## Xe in P6_3/mmc, #194, -3.6% isotropic strain within the (0001) plane
LDA results
volume: 46.6 Å³ per atom

## Sc2Cu6Ge in C2/m, #12, external pressure of 3 GPa
PBEsol results
density of states within about 0.2 eV of the Fermi level: 0.526 states/eV per atom

## ZnNiO2 in Pmmm, #47
PBEsol+DMFT results
largest lasting moment of a d shell in the paramagnet: 1.888 μB
largest instantaneous moment of a d shell: 1.916 μB

## SiSn in I-4, +0.8% biaxial strain in the (001) plane
LDA results
hole mass (harmonic mean over directions): 0.085 m_e

## C9H9ClO3 in P2_1, #4, external pressure of 1.5 GPa
MS0 results
remark: doubtful: the k-points may have missed a band edge, or a crossing of bands
mean electron effective mass: 6.36 electron masses

## AgNiF4 in P2_1/c, #14, UUDD spin arrangement
BEEF-vdW results
density of states within about 0.4 eV of the Fermi level: 0.538 states/eV per atom
largest spin moment on one atom: 1.247 μB
energy relative to the parallel start: 51.43 meV per Ni atom

## Sr2ZrTaO6 in Fm-3m, #225
r2SCAN results
density: 6.598 g/cm³
mean distance to the nearest neighbour: 2.187 Å
lattice constant a: 8.179 Å
mean distance from the Sr site to its 12 nearest neighbours: 2.892 Å

## SnPt3S3Se5 in Pm, #6, -1% isotropic strain within the (001) plane
rev-vdW-DF2 results
energy relative to the unstrained cell: 1.718 meV/atom
mean in-plane stress, positive in tension: -1.396 GPa